Computed values

According to DFT-PBEsol, a (0001) slab of Rh2Pt [#164] (13.2 Å thick film) has a γ_surf of 2.65 J/m².
At the optB88-vdW level, Al replacing Ta in TaB2 (tantalum diboride) [#164] (on 1 of 18 sublattice sites) shows a density of states within about 0.4 eV of the Fermi energy of 0.317 states/eV per atom.
According to mBEEF, corundum-type vanadium sesquioxide [#167] has a density of states within about 0.4 eV of the Fermi energy of 0.503 states/eV per atom, a spin polarisation in the vicinity of the Fermi level of 100 % and a highest spin moment of any atom of 1.976 μB. In the lab, V2O3 (R-3c) shows an ordered moment of 1.2 μB (for V).
According to r²SCAN+D3(BJ), neutral S on the Sb site (site 2 of 2) in Bi2Sb2STe5 [#8] (periodic cell with 30 atoms) (remark: doubtful: the moment doesn't fit the electron count, so bands are partly filled on this k-mesh) has a calculated widest gap in the density of states around EF of 0.275 eV and a calculated E_LUMO − E_HOMO of 0.000 eV.
At the DFT-r2SCAN level, the (100) surface of FeCo4Ni8 [C2/m] (11.6 Å film) shows a γ_surf of 2.71 J/m².
At the HSE06+D3(BJ) level, an ultrathin sheet of Ga6Se5S [#8] (2 monolayers) shows a calculated band gap of 2.51 eV.
At the DFT-PBEsol level, CoPdNi2Si4 [#6] shows a formation enthalpy of -0.60 eV atom⁻¹.
According to DFT (LDA), a sheet of AgInP2Se6 [P-31c] (4 layers) has a valence band maximum below the vacuum level of 5.59 eV.
According to MVS, a (0001) slab of Rh3In4 [#166] (14.5 Å thick film) has a calculated band gap of 0.00 eV.
According to MS-B86bl, Hf3Zr3B3N2 [Cm] (remark: doubtful: it includes the strain energy of another functional's geometry) has a mixing energy relative to Zr6B3N2 and Hf6B3N2 in the C2/m structure of 3.013 meV per atom.
At the DD-RSH-CAM level, GaBPSb [#156] shows a calculated widest gap in the density of states around EF of 1.347 eV and a calculated E_LUMO − E_HOMO of 1.347 eV.
At the DFT-PBEsol level, a neutral O vacancy (site 3 of 7) in BaCrP2O7 [P-1] (44-atom cell) shows a calculated widest gap in the density of states around EF of 1.115 eV and a calculated E_LUMO − E_HOMO of 1.115 eV.
According to DFT-PBEsol, an ultrathin sheet of SbSeO [#5] (3 monolayers) has a CBM depth below vacuum of 3.69 eV.
According to WC, β-Ti3Au has a density of states within about 0.4 eV of the Fermi energy of 1.085 states/eV per atom.
At the PET-OMAD-S (machine-learned potential) level, Cd2SnSeS3 [P1] shows an average volume per atom of 25.5 Å3/atom.
At the DFT-PBEsol level, Cu substituting for Pd in HfPtPd2 [P4/mmm] (6.25% Cu) shows a density of states within about 0.4 eV of the Fermi energy of 0.547 states/eV per atom.